formula; symmetry; system; functional; remark; result; lab value
MoP; P-6m2; (11-20) surface, 6.4 Å film; PW91; doubtful: it includes the strain energy of another functional's geometry; surface energy per unit area 2.3 J/m²; -
Sn₄S₄TeSe₃; -; free-standing 2D crystal; GGA-PBEsol; doubtful; electron affinity χ 5.1 eV; -
In₂SbBi; P4mm; free-standing 2D crystal, 1-layer-thick film; MACE-MPA-0 (machine-learned potential); doubtful: it includes the strain energy of another functional's geometry; formation energy 0.0 eV/atom; -
Ba₂ZrHfO₆; P4/mmm; -; GGA-PBEsol; -; V/N 14 A^3/atom; -
Mg₂SiGeO₆; P1; -; SevenNet-l3i5 (machine-learned potential); -; V/N 10 A^3/atom; -
(100) Nb₂Mo₃ surface; C2/m; 13.0 Å thin film; r2SCAN+rVV10; -; calculated E_g 0.0 eV; -
In₃GaAl₂Sb₆; P4̄m2; neutral Al vacancy defect (Vac_Al), 24 atoms/cell; HSE; doubtful: the moment doesn't fit the electron count, so bands are partly filled on this k-mesh; "net spin magnetization integrated over the cell 0.739 Bohr magnetons; max. atomic spin moment m_s 0.077 Bohr magnetons"; -
zinc-blende aluminium phosphide; -; -; PW91; -; "hole conductivity effective mass (directional harmonic mean) 0.341 m_e; Γ-point frequency of the computational cell's topmost phonon branch 428.1 cm-1"; -
TiAl₂; P2₁/m; -; GGA-PBEsol; -; "a 3.934 Å; unit cell dimension b 3.758 Å; lattice constant c 6.718 Å; crystal density 3.561 g/cc; nearest-neighbor distance averaged over all atoms 2.721 Å; Al–neighbour distance averaged over the 8 closest atoms 2.779 Å"; TiAl2 (I41/amd): density 3.512 g/cm³ (X-ray density)
GaAlAsSb; R3m; neutral Sb vacancy defect (Vac_Sb), relative to the pure elements, supercell of 28 atoms; rSCAN; doubtful: it includes the strain energy of another functional's geometry; defect formation enthalpy ΔH_f 2.9 eV; -
WMoGe2Si2; Cmmm; (010) surface, 4.0 Å film; GGA-PBE; -; density of states within about 0.2 eV of the Fermi energy 1.128 states/eV per atom; -
α-PbO2-type GeO2; Pbcn; (100) surface, 8.6 Å film; PBE+D3(BJ); -; ionization potential 8.2 eV; -
GaAl5P5As; Cm; S substituting for P (site 1 of 5), 10% S; GGA-PBE; -; "a 17.09 Å; unit cell dimension b 3.911 Å; lattice constant c 7.807 Å; ⟨d_NN⟩ (dopant site, 4-fold coordination) 2.448 Å; relative change in mean atomic volume -0.639 %"; -
SnGe₄; Cm; neutral Ge vacancy defect (Vac_Ge) (site 5 of 5), in the germanium-rich limit, using a cell of 30 atoms; GGA-PBEsol; -; defect formation enthalpy ΔH_f 2.1 eV; -
(010) Pt₂GeSi surface; Pmc2₁; 18.3 Å thin film; PET-OMat-S (machine-learned potential); -; surface energy per unit area 1.5 J/m²; -
CdO; -; (110) film, about 9 Å thick; HSE06@PBE; -; calculated E_g 1.4 eV; -
α-PbO2-type stannic oxide; -; Sb on the Sn site (Sb_Sn), 1 of 8 replaced; r²SCAN; -; substitution energy 1.9 eV; -
AlTaO4; C2/m; (001) surface, 18.5 Å film; GGA-PBEsol; -; calculated E_g^dir 3.882 eV; -
Cd₂MnS₃; Imm2; -; GGA-PBEsol; -; calculated E_g 0.4 eV; -
(100) KAgSb₂S₄ surface; C2; 17.1 Å thin film; PBE+D3; doubtful: it includes the strain energy of another functional's geometry; surface energy per unit area 0.2 J/m²; -
Ge₂BiSbTe₅; Cm; -; HSEsol; -; calculated E_g^dir 0.375 eV; -
TiO2; Pnma; Pd substituting for Ti, 1 in 8; GGA-PBE; -; "a 5.620 Å; unit cell dimension b 3.751 Å; lattice constant c 9.278 Å; ⟨d_NN⟩ (dopant site, 5-fold coordination) 1.965 Å; relative change in mean atomic volume -4.447 %"; -
Cs2GeCS; P-6m2; -; MACE-MPA-0 (machine-learned potential); -; formation energy 0.4 eV/atom; -
Ge₂As₂O; Cmc2₁; -; MACE-MPA-0 (machine-learned potential); -; V/N 22 A^3/atom; -
Cu₂CdSn; P6̄m2; -; GGA-PBEsol; doubtful: it includes the strain energy of another functional's geometry; formation energy 0.1 eV/atom; -
nickel(II) orthosilicate; Fd3̄m; Bi on the Si site (Bi_Si), 1 of 4 replaced; vdW-DF-cx; doubtful: it includes the strain energy of another functional's geometry; substitution energy 5.7 eV; -
(110) L10 iron palladium surface; P4/mmm; 7.6 Å thin film; GGA-PBEsol; -; net magnetization 1.7 μB per atom; -
Zr₂VW₃Si₃; Amm2; -; GGA-PBEsol; -; V/N 16 A^3/atom; -
Ga₂S₂Se; Cc; -; MACE-MPA-0 (machine-learned potential); -; formation energy -0.6 eV/atom; -
BeCo₂Si; Fm3̄m; neutral Co-on-Be antisite (Co_Be), 32 atoms/cell; PW91; -; "density of states within about 0.4 eV of the Fermi energy 0.593 states/eV per atom; spin polarisation in the vicinity of the Fermi level -13.31 %; net spin magnetization integrated over the cell 2.096 Bohr magnetons; max. atomic spin moment m_s 1.024 Bohr magnetons"; -
(111) elemental silver surface; Fm3̄m; 4.7 Å thin film; GGA-PBEsol; -; surface energy per unit area 1.0 J/m²; Ag (Fm-3m): mean surface energy 1.14 J/m²
(112̄0) SnGe₄Si surface; P3m1; 8.3-Å-thick slab passivated with hydrogen; r2SCAN+D3(BJ)-ATM; -; ionization potential 4.6 eV; -